First-principles data

[r²SCAN+U] Li2 Ni2 O6 Pt1 (C2/m, #12): total magnetic moment per atom = 0.0 Bohr magnetons per atom
[r2SCAN] LaSc5 (R32): total magnetic moment per atom = 0.2 Bohr magnetons per atom
[r²SCAN+U] Y-114 (Cc, #9): total magnetic moment per atom = 0.1 Bohr magnetons per atom
[r²SCAN+U] Cu1 O10 Si4 Zn1 (P4/ncc, #130): total magnetic moment per atom = 0.0 Bohr magnetons per atom
[r²SCAN+U+rVV10] Cl3 I1 W1 (C2/m, #12): total magnetic moment per atom = 0.0 Bohr magnetons per atom
[r2SCAN] Fr3 O8 Os2 (R-3m, #166): total magnetic moment per atom = 0.2 Bohr magnetons per atom
[r2SCAN] Au1 N1 Pd1 Sr2 (P4/mmm, #123): total magnetic moment per atom = 0.0 Bohr magnetons per atom
[r2SCAN] Ba6 Cl2 O12 Pt1 Ru2 (P-3m1, #164): total magnetic moment per atom = 0.0 Bohr magnetons per atom